Computed values

Compound; Space group; Case; Theory; Energy relative to the unstrained cell [meV/atom]; Mean in-plane stress, positive in tension [GPa]
α-Si3N4; P31c; +3% biaxial strain in the (0001) plane; PET-OMAD-S+D3(BJ) (machine-learned potential); 26.62; 13.33